| Formula | Space group | System | Method | Remark | Formation energy from the elements [eV atom⁻¹] |
|---|---|---|---|---|---|
| tetragonal Pd4Si | P4/nbm, No. 125 | - | MS-B86bl | doubtful: it includes the strain energy of another functional's geometry | -0.46 |
| CuSnO3 | R-3 | - | DFT (r2SCAN) | - | -1.28 |
| monoclinic Sn5PbO8 | P2/m, No. 10 | - | DFT (r2SCAN) | - | -1.33 |
| monoclinic Al4Se3S3 | Cm, No. 8 | - | DFT (LDA) | - | -1.04 |
| Ca5Zn4Ga | P4/mmm | - | DFT (LDA) | doubtful: it includes the strain energy of another functional's geometry | -0.26 |
| rhombohedral LaYPS | R3m, No. 160 | - | MACE-MPA-0 (machine-learned potential) | - | -1.91 |
| orthorhombic Sr2OTe | Cmcm, No. 63 | - | hybrid DFT (HSE06) | - | -2.28 |
| rhombohedral InAl3BAs5 | R3m, No. 160 | - | r²SCAN+D3(BJ)-ATM | - | -0.28 |
| cubic Mg6NiO8 | Fm-3m, No. 225 | - | SCAN | - | -2.72 |
| tetragonal Ca2Sn2AsP | P4mm, No. 99 | - | WC | doubtful: it includes the strain energy of another functional's geometry | -0.81 |
| rhombohedral Mn3SiGe | R-3m, No. 166 | - | DFT (r2SCAN) | - | -0.12 |
| cubic Li4Y3LuPt4Ge4 | P-43m, No. 215 | - | vdW-DF2 | doubtful: it includes the strain energy of another functional's geometry | -0.71 |
| trigonal Ta4Nb5 | P-3m1, No. 164 | - | DFT (r2SCAN) | - | 0.00 |
| monoclinic NiV2S4 | C2/m, No. 12 | - | AM05 | doubtful: it includes the strain energy of another functional's geometry | -0.87 |
| tetragonal Sc2HfGe2 | P4/mbm, No. 127 | - | hybrid DFT (HSE06) | doubtful: it includes the strain energy of another functional's geometry | -0.79 |
| ZrTi2Nb2N5 | I4mm | - | DFT (PBEsol) | - | -1.60 |
| CrP4 | C2/c | - | DFT (r2SCAN) | - | -0.29 |
| orthorhombic Pd3Au2Al | Cmmm, No. 65 | - | DFT (r2SCAN) | - | -0.47 |
| orthorhombic Ge5Si3C2 | Imm2, No. 44 | - | DFT (LDA) | - | 0.39 |
| monoclinic SnGeC8 | Cm, No. 8 | - | DFT (PBEsol) | - | 0.91 |
| rhombohedral SrCdAsI | R-3m, No. 166 | - | r²SCAN+D3(BJ) | - | -1.31 |
| tetragonal Mg4Pd5Cu | P4/mmm, No. 123 | - | DFT (PBEsol) | - | -0.59 |
| tetragonal Pb4SnS5 | I4/m, No. 87 | - | DFT (LDA) | doubtful: it includes the strain energy of another functional's geometry | -0.56 |
| AlGaSb2O8 | Cm | - | DFT (PBEsol) | - | -1.85 |
| monoclinic NbSnSe4 | C2/m, No. 12 | nanosheet, 1L | SevenNet-0 (machine-learned potential) | doubtful: it includes the strain energy of another functional's geometry | -0.59 |
| tetragonal Hf4ZrCo5 | P4/mmm, No. 123 | - | DFT (PBEsol) | - | -0.37 |
| Fe13SnGe2 | P4/mmm | - | DFT (PBEsol) | - | -0.06 |
| tetragonal BaCaAu2 | P4/mmm, No. 123 | - | hybrid DFT (HSE06) | doubtful: it includes the strain energy of another functional's geometry | -0.68 |
| Sc3AsTe2 | C2/c | - | PET-OMAD-S (machine-learned potential) | - | -1.32 |
| cubic RhPtGe | F-43m, No. 216 | - | DFT (LDA) | doubtful: it includes the strain energy of another functional's geometry | -0.45 |
| Nb2Ru6B | Fm-3m | - | DFT (PBEsol) | - | -0.29 |
| orthorhombic HfTiIr4Ga2 | Cmmm, No. 65 | - | WC | doubtful: it includes the strain energy of another functional's geometry | -0.79 |